Simulation summary

compound & system & method & remark & result \\
\hline
H interstitial in a Mo(110)/monoclinic HfO$_2$(010)/Mo(110) stack & at a distance of 7.6 Å from the surface atomic plane of the electrode at interface 1, within monoclinic HfO$_2$, areal concentration 9.4×10¹³ cm⁻² & r2SCAN & one site in one model; only one void was searched; not checked against measurements & formation energy at the electrode's Fermi level (against H2 molecules) 1.21 eV \\
F interstitial in a stack of monoclinic HfO$_2$(010) between two TiN(001) electrodes with 3.7 more O per nm² & embedded 2.3 Å in the electrode at interface 1, 9.4×10¹³ cm⁻² & HSE06 & one site in one model; the defect moves or rebonds away from this site; not checked against measurements & formation energy at the electrode's Fermi level (against F2 molecules) 1.40 eV \\
La at the Ru site in a Ru(0001)-electrode stack of amorphous Al$_2$O$_3$ & at interface 1, in the electrode monolayer next to the oxide, with 1 O–defect and 9 Ru–defect bonds, 10.5×10¹³ cm⁻² & r2SCAN & one site in one model; not checked against measurements & formation energy at the electrode's Fermi level (against double hcp La and hcp Ru) -0.79 eV \\
Ti_Si in an amorphous HfO$_2$/amorphous SiO$_2$ stack between TiN(001) electrodes with 1.7 excess O per nm² & 2.8 Å from the electrode's outer plane at interface 2 (with the amorphous SiO2), at a site bonded to 4 O, 8.6×10¹³ per cm² & HSE06 & one site in one model; a hybrid's energy for a metal is a doubtful reference; not checked against measurements & formation energy at the electrode's Fermi level (against hcp Ti and Si) -0.69 eV \\
C replacing O in the TiN(001) / a-Al$_2$O$_3$ / TiN(001) stack with 5.2 O atoms per nm² in excess & N = 8.6×10¹³ cm⁻², a-Al$_2$O$_3$ site coordinated to 3 Al, 8.7 Å from the electrode's outermost plane at interface 1 & HSE06 & one site in one model; includes another atom's leaving its site; includes a wider rearrangement of the stack; a lone defect's would differ; not checked against measurements & formation energy at the electrode's Fermi level (against graphite and O2 molecules) 8.12 eV \\
V_O in an W(110)/a-Al$_2$O$_3$/W(110) stack with 6.2 extra O atoms per nm² & N = 8.8×10¹³ cm⁻², a-Al$_2$O$_3$ site coordinated to 3 Al, 5.7 Å from the electrode's outermost plane at interface 2 & LAK & one site in one model; not checked against measurements & formation energy at the electrode's Fermi level (against O2 molecules) 6.83 eV; scavenging energy to move this site's O into the electrode (negative if favourable) (between the electrode's inner atoms) 7.62 eV; energy to move this site's O to the nearer interface (negative if favourable) 2.86 eV \\